Calculated properties

Compound	Symmetry	System	Method	Result
hexagonal tungsten trioxide	#191	applied [11$\bar{2}$0]–[1$\bar{1}$00] shear of +3%	PBE	strain energy 6.153 meV/atom; τ$_{shear}$ 4.261 GPa
3R-MoSSe	-	ε_[11$\bar{2}$0] = +2%, uniaxial	PBE+D3(BJ)	strain energy 4.013 meV/atom; applied uniaxial stress (σ > 0 for tension) 3.551 GPa
3R-WS2	R3m	-4.5% biaxial strain in the (0001) plane	PBE+D3(BJ)	strain energy 73.68 meV/atom; average in-plane stress (σ$_{xx}$ + σ$_{yy}$)/2 (tensile > 0) -16.11 GPa
NbP	I41md	-3% biaxial strain in the (110) plane	PET-OMat-S (machine-learned potential)	strain energy 40.69 meV/atom; average in-plane stress (σ$_{xx}$ + σ$_{yy}$)/2 (tensile > 0) -14.32 GPa
Bi$_2$LiKO$_6$	#155	ε_[1$\bar{1}$00] = -3%, uniaxial	CHGNet 0.3.0+D3(BJ) (machine-learned potential)	strain energy 1.007 meV/atom; applied uniaxial stress (σ > 0 for tension) -3.340 GPa
niobium dioxide (NbO$_2$)	-	freestanding sheet, -0.5% equibiaxial in-plane strain	PET-OMAD-S (machine-learned potential)	strain energy 1.013 meV/atom; mean in-plane 2D stress (positive = tensile) -1.314 N/m
CdPbSSe	#160	ε_[0001] = +2%, uniaxial	PBE	strain energy 1.641 meV/atom; applied uniaxial stress (σ > 0 for tension) 1.089 GPa
NbTaSrLi$_2$O$_7$	#107	ε_[001] = -3%, uniaxial	PBEsol	strain energy 2.970 meV/atom; applied uniaxial stress (σ > 0 for tension) -2.348 GPa
ZnMg$_3$O$_4$	#221	applied [001]–[110] shear of +3.6%	RPBE	strain energy 4.853 meV/atom; τ$_{shear}$ 4.340 GPa
Pd$_3$Na	#139	+1% (001) biaxial strain	PET-OMat-S (machine-learned potential)	strain energy 0.924 meV/atom; average in-plane stress (σ$_{xx}$ + σ$_{yy}$)/2 (tensile > 0) 0.890 GPa
SnGeN2	Ima2	+1% biaxial strain in the (001) plane, other dimensions held	PET-OMAD-S+D3(BJ) (machine-learned potential)	strain energy 2.330 meV/atom; average in-plane stress (σ$_{xx}$ + σ$_{yy}$)/2 (tensile > 0) 2.698 GPa
Mg$_2$SrN$_2$	#164	-2.4% (0001) biaxial strain	MACE-MPA-0+D3(BJ) (machine-learned potential)	strain energy 11.93 meV/atom; average in-plane stress (σ$_{xx}$ + σ$_{yy}$)/2 (tensile > 0) -5.894 GPa